* iron phosphate (C2221, no. 20): r²SCAN+U energy above hull 27 meV/atom, density 2.70 g/cm³; vs measured: FePO4 (α, trigonal, P3121): density = 3.02 g/cm³
* Sc12Co6Si (Im-3): DFT-r2SCAN log moment slope with log volume 4.64, hydrostatic bulk modulus 79.9 GPa
* BaB5O7F3 (Cmc21): DFT-r2SCAN elastic constant (C11) 183 GPa, elastic constant (C12) 3.8 GPa, elastic constant (C13) 14.1 GPa, elastic constant (C22) 59.6 GPa, elastic constant (C23) 4.2 GPa, elastic constant (C33) 47.7 GPa
* pyrite-type nickel disulfide: DFT-r2SCAN bulk over shear modulus 1.34, longitudinal sound speed 6.51 km/s, transverse sound speed 3.98 km/s, mean sound speed 4.40 km/s, Debye temperature 526 K, minimum lattice thermal conductivity 1.3 W/(m K)
* MnFe2Cl6 (Ibam): r²SCAN+U+rVV10 calculated least direct gap 3.26 eV
* AgMnSeF2 (P4/mmm, no. 123): DFT-r2SCAN magnetisation 0.62 T, spin polarisation at Fermi level 55 %
* cobalt carbonate (Pnma, no. 62): DFT-HSE06 calculated least direct gap 4.78 eV
* Mg3Ni2Sn (Fd-3m, no. 227): DFT-r2SCAN mean Bader basin volume (Mg) 7.7 Å³, mean Bader basin volume (Ni) 27.7 Å³, mean Bader basin volume (Sn) 23.1 Å³
* Mg3TaIr4 (P4/mmm, no. 123): DFT-r2SCAN bulk modulus 193 GPa
* Ti2FeCoSb2 (P-4m2, no. 115): DFT-r2SCAN (remark: metallic, and in good metals electrons carry most of the heat) bulk over shear modulus 1.74, longitudinal sound speed 5.60 km/s, transverse sound speed 3.19 km/s, mean sound speed 3.55 km/s, Debye temperature 409 K, minimum lattice thermal conductivity 1.0 W/(m K)
* Na2CrTi3(PO4)6 (P1, no. 1): r²SCAN+U field gradient Vzz (Cr) -7.39 ×10²¹ V/m², field gradient's asymmetry (Cr) 0.77, quadrupole coupling size (Cr) 26.8 MHz, highest NQR line (Cr) 14.7 MHz
* SrRhAsO6 (P312): DFT-r2SCAN Neel temperature 24 K, mean field temperature 30 K, Curie Weiss temperature 13 K, magnon bandwidth 10 meV, fastest magnon speed 2.2 km/s, slowest magnon speed 1.8 km/s